Computed values

Sn2ZnBeAs4 (I-42m) was studied in GGA-PBEsol, where its volume equals 23.4 A^3/atom.
Within r²SCAN+rVV10, AlPd (R-3m) is found to have a volume of 14.1 A^3/atom.
Within HSE, ordered AlP0.5As0.375Sb0.125 (P3m1) (uniaxial [11-20] strain of -1.5%) is found to have a volume of 22.2 A^3/atom.
Ni3Fe2 (I4/mmm) was studied in r²SCAN (remark: without LO-TO splitting), where its highest phonon wavenumber at q = 0 (without LO–TO splitting) equals 297 cm⁻¹.
NiWTi2 (Fm-3m) (uniaxial [001] strain of +1.5%) was studied in GGA-PBEsol, where its volume equals 14.3 A^3/atom.
Within optB88-vdW, Hf3Se2 (I4/mmm) (+1.5% axial strain along [110] at fixed cross-section) is found to have a DOS near EF (about ±0.2 eV) of 0.328 states/eV per atom.
Within DD-RSH-CAM, ordered Cs0.5Rb0.5LiSe (P4mm) is found to have a calculated band gap of 3.96 eV.
Zn5CdS5Se (P3m1) was studied in HSE, where its calculated Eg^dir equals 2.365 eV and its harmonic average of the effective mass of holes over crystal directions equals 0.474 m_0.
Within r²SCAN, DyCoSi (P4/nmm) is found to have a magnetic moment of 1.60 μ_B/atom.
Within PET-OMAD-S (machine-learned potential), In2PtLi (Fm-3m) is found to have a formation enthalpy of -0.52 eV/atom.
zincite (ZnO) (biaxially strained by -2.4% in the (10-10) plane) was studied in DFT-LDA, where its calculated band gap equals 0.73 eV. When unstrained ZnO (P63mc) is measured, the band gap is 3.4 eV (298 K).
Sn2PbSi5 (Cm) was studied in DFT-LDA (remark: without LO-TO splitting), where its highest phonon wavenumber at q = 0 (without LO–TO splitting) equals 488 cm⁻¹.
ScInN2 (Pmmn) was studied in OFR2, where its formation enthalpy equals -1.05 eV/atom.
Within r²SCAN, Au2Cs4HCl (P2/m) (remark: doubtful) is found to have a harmonic average of the effective mass of holes over crystal directions of 0.945 m_0.
Within PBE0, CsNaMg2As2 (P4mm) is found to have a volume of 29.2 A^3/atom.
Within GGA-PBEsol, ordered Mg0.25Hg0.25Zn0.5S (P3m1) is found to have a lowest zone-center optical phonon frequency (negative if imaginary) of 32.28 cm⁻¹.
CuAu-ordered Ga0.5Al0.5N (at 10 GPa) was studied in HSE, where its calculated band gap equals 4.55 eV.
Within DFT-LDA, BiGa3Se4Te2 (Cm) is found to have a volume of 26.4 A^3/atom.
CuAu-ordered Ga0.5Al0.5As (P-4m2) (at 4 GPa) was studied in r²SCAN, where its ΔV/V0 equals -4.690 %.
TlTeO3F (P2_1/m) was studied in TASK, where its electron band mass equals 0.61 m_0.
GaAlO3 (R3c) was studied in GGA-PBEsol (remark: without LO-TO splitting), where its highest phonon wavenumber at q = 0 (without LO–TO splitting) equals 702 cm⁻¹.
Within GGA-PBEsol, W2MoN6 (C222) is found to have a volume of 20.7 A^3/atom.
PtCuTi (P6_3/mmc) was studied in PET-OMAD-S (machine-learned potential), where its lowest zone-center optical phonon frequency (negative if imaginary) equals -105.8 cm⁻¹.
SrHgO2 (P63/mmc) was studied in HSE, where its formation enthalpy equals -1.71 eV/atom.
Within GFN1-xTB (tight binding), ordered In0.6Al0.4P (Imm2) is found to have a bulk modulus B0 of 69 GPa.
Within GGA-PBEsol, Al2AuPt (Fm-3m) is found to have a bulk modulus B0 of 171 GPa.
Within GGA-PBEsol, NaLi3Se2 (P-4m2) is found to have a volume of 19.7 A^3/atom.
BeMg3Se4 (P-43m) was studied in SOGGA, where its formation enthalpy equals -0.99 eV/atom.
In5RhLa (P4/mmm) was studied in SevenNet-l3i5 (machine-learned potential), where its volume equals 24.7 A^3/atom.
Within PBEsol+U, AuAg2Pd3O6 (P2/m) is found to have a DOS near EF (about ±0.4 eV) of 0.358 states/eV per atom.
ordered Hf0.25Zr0.75P (Pm-3m) was studied in GGA-PBEsol, where its formation enthalpy equals -1.41 eV/atom.
HfRaO3 (Pm-3m) was studied in r²SCAN+D3(BJ)-ATM, where its formation enthalpy equals -3.61 eV/atom.